Computed values

Task: estimate the r2SCAN result for LiPr4Ga12 [Im-3m, No. 229].
Answer: shear modulus 36 GPa and Young's modulus 90 GPa

Task: estimate the r²SCAN+U result for Tb2Ni2O7 [Fd-3m, No. 227].
Answer: shear modulus 114 GPa and Young's modulus 290 GPa

Q: What does r2SCAN give for K5Te [Pmmn, No. 59]?
A: The shear modulus is 2 GPa and the Young's modulus is 5 GPa.

Q: What does r2SCAN give for ScNiC2 [P4/nmm, No. 129]?
A: The shear modulus is 100 GPa and the Young's modulus is 257 GPa.

Q: What does r²SCAN+U give for CoTaNb2O5 [Amm2]?
A: The shear modulus is 98 GPa and the Young's modulus is 254 GPa.

Q: What does r²SCAN+rVV10 give for SiNF [P6_3mc, No. 186]?
A: The shear modulus is 48 GPa and the Young's modulus is 120 GPa.

Task: estimate the r²SCAN+U result for orthorhombic CaVO3 [Pnma, No. 62].
Answer: shear modulus 100 GPa and Young's modulus 255 GPa

Task: estimate the r2SCAN result for Zr2Nb2C3O [R-3m].
Answer: shear modulus 157 GPa and Young's modulus 391 GPa

Q: What does r2SCAN give for Nb3Ge2 [P4/mbm]?
A: The shear modulus is 96 GPa and the Young's modulus is 245 GPa.

Task: estimate the r2SCAN result for ZnSn3O7 [Pmn21].
Answer: shear modulus 75 GPa and Young's modulus 199 GPa

Task: estimate the r2SCAN result for Ca2LuSe2S [P-3m1, No. 164].
Answer: shear modulus 45 GPa and Young's modulus 110 GPa

Q: What does r²SCAN+rVV10 give for ZnSnO2 [Cmc2_1, No. 36]?
A: The shear modulus is 24 GPa and the Young's modulus is 62 GPa.